Computed values

Task: estimate the r2SCAN result for ScNbB4 (space group Cmcm).
Answer: net moment 0.0 μB per atom

Q: What does r²SCAN+rVV10 give for BiAlSCl4 (space group I-4)?
A: The net moment is 0.0 μB per atom.

Task: estimate the r2SCAN result for copper zinc oxide (Cu$_2$ZnO$_4$) (space group I4$_1$/amd).
Answer: net moment 0.0 μB per atom

Q: What does r2SCAN give for hafnium tantalum nitride (Hf$_4$TaN$_5$) (space group R$\bar{3}$m)?
A: The net moment is 0.0 μB per atom.